Computed values

| Compound | Symmetry | Case | Method | Remark | Transverse strain (along [1-10], at 22.5% tensile strain) [%] |
|---|---|---|---|---|---|
| GaAs | F-43m | ordered alloy with C on 1 of 8 Ga sites, neutral Ga7CAs8 cell of symmetry F-43m, in tension along [111], other stresses relaxed | r²SCAN | the structure may change to another form before the highest stress; run without spin, though a magnetic state lies lower at the highest stress | -1.8 |